According to WC, NbRhAl2 (No. 65) has a mean density of states in a window of roughly ±0.4 eV centred on E_F of 0.393 states/eV per atom. According to DFT-r2SCAN, In4B4P2Sb5As (Fmm2) has a mean density of states in a window of roughly ±0.4 eV centred on E_F of 0.084 states/eV per atom and an excess enthalpy over a mechanical mixture of P-4m2 In2B2PSb3 and P-4m2 In2B2PAs3 of 0.114 meV atom⁻¹. At the DFT-PBEsol level, the Zn_Ag defect (site 4 of 5) in Ag5CuAl4 (No. 6) (1/20 substitution) shows a mean density of states in a window of roughly ±0.4 eV centred on E_F of 0.257 states/eV per atom. According to DFT-r2SCAN, the W_Mo defect (14-fold site) in Mo5Cr4 (No. 139) (20% W-doped) has a mean density of states in a window of roughly ±0.4 eV centred on E_F of 0.664 states/eV per atom. At the DFT-HSE06 level, the neutral Zn_La defect in La2MnZnN (No. 123) (periodic cell with 30 atoms) shows a mean density of states in a window of roughly ±0.4 eV centred on E_F of 0.491 states/eV per atom, a total spin moment m_s of the cell of 0.001 μ_B and a maximum local spin moment of 3.491 μ_B. At the DFT-PBEsol level, the Bi_Nb defect in NbS (No. 156) (1/18 substitution) shows a mean density of states in a window of roughly ±0.4 eV centred on E_F of 0.608 states/eV per atom. At the DFT-HSE06 level, Pd3NiGe4 (No. 6) shows a mean density of states in a window of roughly ±0.4 eV centred on E_F of 0.236 states/eV per atom. At the HLE17 level, the neutral v_Se defect (site 3 of 4) in NbWMo2Se8 (No. 44) (periodic cell with 24 atoms) shows a mean density of states in a window of roughly ±0.4 eV centred on E_F of 0.411 states/eV per atom. According to HISS, a neutral Rh vacancy in SrMg2Rh2 (I4/mmm) (25-atom cell) has a mean density of states in a window of roughly ±0.4 eV centred on E_F of 0.312 states/eV per atom. According to DFT-PBEsol, a neutral Zn vacancy (site 1 of 3) in Zr4NbZn5 (P4/mmm) (40-atom cell) has a mean density of states in a window of roughly ±0.4 eV centred on E_F of 0.726 states/eV per atom. At the r²SCAN+rVV10+SOC level, the neutral H_i defect in Ca2Pd3Au (No. 166) (periodic cell with 24 atoms) shows a mean density of states in a window of roughly ±0.4 eV centred on E_F of 0.398 states/eV per atom. At the optB88-vdW level, A15 Nb3Au shows a mean density of states in a window of roughly ±0.4 eV centred on E_F of 1.190 states/eV per atom.